DFT results

With r2SCAN+rVV10 with HSE06 band edges, we obtain for Y_Al in ordered In0.75Al0.25As (P-43m) (ordered alloy) a stable dopant charge state q (the only one) of 0.00 e.
Calculations on a surface W atom (bonded to 10 W, and to N of the adsorbate; 0.1 Å above the adsorbate-free surface's top heavy atom; one of 2 alike) beside the adsorbed product of the step SiMe3* → SiMe2* + Me* (earlier: SiMe3(NMe2) dissociates at its bond to NMe2) on adsorbate-free W (110) facet (0.88 nm⁻² coverage) with r2SCAN ΔSCF on r2SCAN+rVV10 geometries (remark: its lab check passed, but had no case like this; the product may have lower forms) yield an EB(W 4f7/2) (EF = 0, calibrated to one experimental line) of 31.19 eV, a W 4f7/2 BE shift from the substrate signal of -0.20 eV, a W 4f7/2 BE shift from the substrate line (initial-state part only) of -0.07 eV and a core-hole screening contribution to the W 4f7/2 BE shift relative to the substrate signal of -0.13 eV.
With r2SCAN, we obtain for a pair of substitutional titanium (replacing ruthenium) and interstitial carbon atoms in Ru (ruthenium) (P63/mmc) (96-site supercell, pair separation 2.07 Å, 4 common host neighbors, C coordinated by 5 Ru) a minimum C-Ru distance of 1.97 Å.
Calculations on the 102 O atoms in amorphous indium gallium zinc oxide with an atomic ratio of In:Ga:Zn = 4:1:1 (defect-free, melt-quenched sample 3) with r2SCAN (remark: such values missed their lab check; a learned potential made the glass) yield an absolute oxygen-17 quadrupolar coupling C_Q averaged over all oxygen atoms of 3.24 MHz, a mean absolute ¹⁷O C_Q of the 34 OM3 sites (M = metal) of 4.75 MHz and a mean absolute ¹⁷O C_Q of the 67 OM4 sites (M = metal) of 2.51 MHz.
Calculations on (Ca, Ti)-codoped w-AlN with Ca on 8.33% and Ti on 8.33% of cation sites ((0001) film, biaxial strain ε = +1%, one quasi-random cation arrangement in an Al40Ca4Ti4N48 cell) with PBEsol (remark: not checked against measurements) yield a cell length a of 3.219 Å and a c-axis lattice parameter of 4.976 Å.
Calculations on HI* + Cl* → HCl* + I* over Mo(110) at an Cl precoverage of 8.9 per nm² (supercell area of 1.12 nm²) with r2SCAN+rVV10//rev-vdW-DF2 (remark: not checked against measurements; the layer rearranges into a higher form than its reference, and a lower one may exist) yield a reaction energy with each species adsorbed separately of -0.07 eV.
Calculations on the reaction Ru(PhEt)(Et-chd) → Ru(PhEt)* + Et-chd (Ru(PhEt)(Et-chd) = (1-ethyl-1,4-cyclohexadiene)(ethylbenzene)ruthenium) on a-HfO2 (6.7 OH/nm²) (surface cell area 1.19 nm²) with rev-vdW-DF2//r2SCAN+rVV10 (remark: r2SCAN+rVV10 missed its lab check on barriers; a higher saddle may lie on the way; a lower path may exist; a structure isn't fully relaxed; one patch of a glass that a learned potential made; the saddle may be that of another motion) yield a saddle-point energy relative to the isolated reactants of 1.53 eV.
Calculations on the band of the wag of NH2 bonded to two Si (one mode per cell) at the reacting site before the step N-MoF5* + N2H4 → N-MoF4(NHNH2)* + HF (earlier: MoF6 binds at N-H and loses F as HF; one surface proton had also moved) on β-Si3N4(0001) with 6.0 NH2 and 6.0 NH per nm² (1.5 nm² cell) with PBEsol (remark: such values missed their lab check in r2SCAN+rVV10) yield a harmonic normal-mode frequency of 1255 1/cm.
With r2SCAN, we obtain for interstitial O in rutile SnO2 (P42/mnm) (in its lowest form at each charge) (remark: not checked against measurements) a relaxation volume for q = +2, EF at the VBM of 7.7 Å^3, a relaxation volume (charge state +2, electron reservoir at the CBM) of 24.9 Å^3, a formation energy shift per percent of tensile biaxial (001) strain, q = +2, at EF = EV of -126 meV/%, a strain derivative of the defect formation energy for uniaxial stress along [100] (tensile strain positive), charge state +2, EF at the VBM, minimum over defect orientations of -46 meV/% and a maximum strain derivative of the defect formation energy over orientations, uniaxial tension along [100], charge state +2, Fermi level at the VBM of -4 meV/%.
With r2SCAN+rVV10, we obtain for an O atom (in C2CoNO3; bonded to N) of reacted Co(CO)3(NO) (split into C2CoNO3 (on Co and Si) and CO (on Co)) on (111)-oriented CoSi2 with a bare surface ending in the atomic planes Si, Co, Si (0.91 nm⁻² coverage) (remark: other products may be lower) a d(O–N) of 1.15 Å and a z − z(top heavy atom of the adsorbate-free surface) of 3.3 Å.
Calculations on the reaction 1/2 H2(g) → H(surface) on 1L-MoS2 after adsorption of 11.5 H/nm² (1.40 nm² supercell) with HSE06//r2SCAN+rVV10 (remark: not checked against measurements; a rebuilt layer, which a real surface needn't reach) yield a ΔEr averaged over coverage from 0 to this value of 0.88 eV and a ΔEr averaged over the coverage interval starting at 8.6 nm⁻² and ending at this coverage of 0.74 eV.
With HSE06 + Boltzmann transport with a constant mean free path, we obtain for NaCl-type indium monotelluride (crystal structure from r2SCAN) (remark: the same calculation in r2SCAN missed its lab check; without dispersion, so weakly bound layers or chains may lie too far apart) an apparent carrier conc. n_Hall at 295 K (from magnitude of avg. RH) of 1.70 ×10²² cm⁻³ and a carrier Hall mobility normalised to a mean free path of 1 nm at 295 K of 3.01 cm² V⁻¹ s⁻¹.
With ωB97M-V without VV10//ωB97X-D3(BJ), we obtain for gaseous ZnH(NMe2) (name: (dimethylamido)hydridozinc) a permanent electric dipole moment of 0.19 D.
Calculations on S substituting for Mo at the coincidence interface of tetragonal MoSi2(110) with two sheets of graphene (0.71 nm² per solute atom, 4:13 coincidence of surface unit cells, 13.9° in-plane rotation, strain in graphene of 2.1% and 1.8%) with r2SCAN+rVV10 (remark: not checked against measurements; an idealized interface, with no sites tried inside the graphene; the solute relaxes over 1 Å off that site) yield an impurity segregation energy at the most favourable site with respect to a substitutional lattice site in bulk MoSi2 (negative = exothermic) of -4.79 eV.
Calculations on Fe_i–In_Si in diamond cubic silicon (Fd-3m) (charge 0, spin 3/2, about C2v symmetry, nucleus: Fe with 9 Si at 2.42 to 2.81 Å and 1 In at 2.74 Å, part of the defect and with the most spin) with DD-PBE0 on HSE06 geometries yield a net unpaired spin inside the atomic Voronoi polyhedron of 2.482 electrons.
Calculations on one Cl atom on free-standing monolayer h-BN with a divacancy (saddle-point configuration for penetration) with r2SCAN+rVV10 (remark: bonds of the sheet break open; within the noise) yield a harmonic wavenumber of the guest with the sheet held still (3rd highest mode, negative if imaginary) of -92 cm-1.
With r2SCAN+rVV10, we obtain for the reaction Mo(PhEt)2 → C16H19Mo* + H* (by C-H scission, on the surface's metal atoms; Mo(PhEt)2 = bis(ethylbenzene)molybdenum) at a full inhibitor layer of trimethoxy(propyl)silane (bound by Si(nPr)(OMe)3 → SiC5H13O2* + CH3O*; 1.7 per nm²), less one molecule per cell, on TiN(100) (clean surface) (surface cell area 1.78 nm²) (remark: not checked against measurements; its electronic state is in doubt) a reaction energy to the adsorbed products, relative to the separated reactants of -1.31 eV.
With r2SCAN + defect scattering theory, we obtain for interstitial N in TiSi (Pnma) (remark: not checked against measurements; only the initial slope, as a whole at.% may add far less) a direction-averaged residual resistivity per atomic percent in the dilute limit of 79.9 μΩ cm per at.%, an a-axis residual resistivity per atomic percent in the dilute limit of 76.7 μΩ cm per at.%, a specific residual resistivity along the b axis (dilute limit) of 76.7 μΩ cm per at.% and a dilute-limit defect resistivity per at.% for current along c of 86.3 μΩ cm per at.%.
With HSE06 ΔSCF on r2SCAN+rVV10 geometries, we obtain for a C atom (in C9H24HfN3; bonded to 2 H, N and C; one of 3 alike) of the adsorbed product of the step O-H* + Hf(NEtMe)4 → O-Hf(NEtMe)3* + HNEtMe on a-SiO2 (4.1 OH/nm²) (0.69 nm⁻² coverage) (remark: its lab check passed, but had no case like this; one small patch, and a learned potential made the glass; the surface is metastable, as it has a lower form; the product may have lower forms) an EB(C 1s) (adsorbate-free surface E_vac = 0, calibrated to one experimental line) of 291.17 eV.
With r2SCAN-D4//ωB97X-D3(BJ), we obtain for the gas-phase electron-impact dissociative ionization CH2SH + e⁻ → SH⁺ + CH2 + 2e⁻ (parent molecule: sulfanylmethyl radical) (remark: not checked against measurements) a thermochemical reaction threshold ΔE(0 K) of 14.11 eV.
Calculations on an N atom (bonded to 2 C and Si; accepting an H bond from O) of intact adsorbed SiMe2(NMe2)2 on a-Al2O3 (7.2 OH/nm²) (0.90 nm⁻² coverage) with r2SCAN ΔSCF on r2SCAN+rVV10 geometries (remark: its lab check passed, but had no case like this; one small patch, and a learned potential made the glass; the surface is metastable, as it has a lower form) yield an EB(N 1s) (adsorbate-free surface E_vac = 0, calibrated to one experimental line) of 404.61 eV.
Calculations on the aqueous conversion of [Hg(C2H8N2)(H2O)3]²⁺ (distorted square pyramidal, singlet, ligand bound by 2 amine N) to [Hg(C2H9N2)(OH)]²⁺ (linear, singlet, ligand bound by 1 amine N, protonated at amine N) (balanced by liquid water; ligand, in any protonation state: ethylenediamine) with LC-ωPBE-D3(BJ)/SMD//B3LYP-D4 with no outer waters (remark: not checked against measurements) yield a standard Gibbs free energy change at 25 °C of -21.6 kJ mol⁻¹.
With HSE06, we obtain for Zn_Sc in ordered Sc0.125Al0.875N (Cm) (ordered alloy) (remark: a further charge may be stable; not checked against measurements) a most positive thermodynamically stable charge state of 0.00 e and a lower limit of the stable charge states of -1 e.
With LDA, we obtain for tetragonal (P42/nmc) ZrO2 with Er on 12.5% of the cation sites and compensating vacancies on 3.12% of the O sites (stress-free, one quasi-random Zr28Er4O62 cell) (remark: the same calculation in r2SCAN+rVV10 missed its lab check; a more distorted form of the stress-free polar phase is lower) a total energy relative to the ferroelectric orthorhombic phase (Pca21) of -71.2 meV per formula unit.
Calculations on the oxidative attack of the HO2⁻ ion in water on the Si–Si bond of SiF2-Si at a (100)-type edge of the hydrogen-terminated Si10 cage model of silicon (3 additional explicit water molecules, 1 M etchant, stepwise oxidation, alternative to the lowest pathway found) with LC-ωPBE-D3(BJ)/SMD//B3LYP-D4 (remark: this method missed its lab check; rough, as a constrained structure stands in for a saddle) yield a Gibbs free energy barrier at 25 °C (largest rise from the reactants or any preceding minimum) of 42.7 kJ mol⁻¹.
Calculations on the gas-phase reaction Hf(N(CH3)2)3Cp + cyclo[NHSiH2NHSiH2] → Hf(cyclo[NSiH2NHSiH2])(N(CH3)2)3 + CpH (second reactant: a molecular model of a silazane ring of two Si; surface modeled: silicon nitride) with transition-state theory with Eckart tunneling on PBE0-D3(BJ)//ωB97X-D3(BJ) (remark: not checked against measurements; a structure keeps a stray imaginary mode) yield a log10 k_HPL at 100 °C (k in cm³/molecule/s) of -27.3, a log10 k_HPL at 200 °C (k in cm³/molecule/s) of -25.0, a log10 k_HPL at 300 °C (k in cm³/molecule/s) of -23.4 and a log10 k_HPL at 400 °C (k in cm³/molecule/s) of -22.3.
With LAK on r2SCAN geometries, we obtain for a Ga atom (bonded to 4 O; 2.68 Å from the defect) at an O vacancy (charge 0; the missing O was bonded to 1 In and 2 Ga; nearest metals Ga at 1.5 Å, In at 1.9 Å, Ga at 2.7 Å, Zn at 3.2 Å and Zn at 3.3 Å) in amorphous InGaZnO4 of low density (4.75 g/cm³) (remark: such values missed their lab check; a learned potential made the glass) a C_Q(⁷¹Ga) of 28.7 MHz.
With HSE06, we obtain for W5Si3-type pentavanadium trisilicide (crystal structure from r2SCAN) a Fermi velocity averaged over the Fermi surface of 3.00 ×10⁵ m/s.
With harmonic transition-state theory on r2SCAN+rVV10//rev-vdW-DF2, we obtain for the transfer of one fluorine atom from adsorbed Mo(NH3)F3 to the Mo/N-terminated β-Mo2N(001) surface to leave adsorbed Mo(NH3)F2 (remark: the same calculation in rev-vdW-DF2 missed its lab check on barriers) a log10 of the forward rate coefficient in s⁻¹ at 200 °C of 8.7, a log10 of the forward rate coefficient in s⁻¹ at 300 °C of 9.4, a log10 of the forward rate coefficient in s⁻¹ at 400 °C of 9.9 and a common logarithm of the rate constant of the back reaction in s⁻¹ per site, at 300 °C and unit coverages of 9.0.
With transition-state theory on optB88-vdW//r2SCAN+rVV10, we obtain for the reaction AlH3(NMe3) → AlH3* + NMe3* (AlH3(NMe3) = trihydrido(trimethylamine)aluminium) on bare Cu(111) (0.88 nm² cell, gas at 10 Pa) (remark: r2SCAN+rVV10 missed its lab check on sticking probabilities; the saddle may be that of another motion; with estimated vibrations) a log10 of the surface reaction rate constant relative to the adsorbed state, k in s⁻¹, T = 250 °C of 6.1.
Calculations on one N2 molecule in Al2SiO5 glass (at the bottleneck of one simulation cell, within a ring of 3 Al, 3 Si and 6 O, centered 1.59 Å from the nearest atom of the unperturbed glass, shortest contact N···O 2.37 Å) with PBE0-D3(BJ) on r2SCAN+rVV10 geometries (remark: not checked against measurements; a learned potential made the glass; bonds of the glass change) yield a gas permeation barrier, taken as the maximum insertion energy along the easiest path through the glass with respect to the free gas of 2.47 eV and a bottleneck energy of the easiest diffusion path through the glass, relative to the most stable site of 2.79 eV.
With harmonic transition-state theory on rev-vdW-DF2, we obtain for HCl_ads + O_ads -> OH_ads + Cl_ads on NbSi2(10-12) (Si-terminated) (remark: this method missed its lab check on barriers; the surface itself rearranges) a lg(kf/s⁻¹) at 200 °C, site-normalised, unit coverages of 11.1, a lg(kf/s⁻¹) at 300 °C, site-normalised, unit coverages of 11.1, a lg(kf/s⁻¹) at 400 °C, site-normalised, unit coverages of 11.2 and a common logarithm of the rate constant of the back reaction in s⁻¹ per site, at 300 °C and unit coverages of 4.7.